Calculated properties

Formula & Symmetry & System & Method & Remark & ¹³C Fermi contact term a [MHz] & Axial component b of the carbon-13 hyperfine tensor (A∥ = a + 2b) [MHz] \\
\hline
diamond (carbon) & - & H_i-S_C complex, charge 0, spin 1/2, about Cs symmetry, nucleus: C with 3 C at 1.47 to 1.55 Å and 1 S at 1.71 Å, 1.71 Å from the atom with the most spin, mean of 2 alike & r2SCAN on HSE06 geometries & in a test radical the isotropic part was over 25% off the all-electron value & 64.4 & 6.85 \\
4H-SiC & P63mc & vanadium (V, which isn't a vacancy) on Si's site next to interstitial F, 4H polytype, charge +1, spin 1/2, on the quasi-cubic site of Si, about C1 symmetry, nucleus: C with 3 Si at 1.82 to 1.87 Å and 1 V at 1.99 Å, 1.99 Å from the atom with the most spin & r2SCAN on HSE06 geometries & in a test radical the isotropic part was over 25% off the all-electron value & -7.02 & 2.87 \\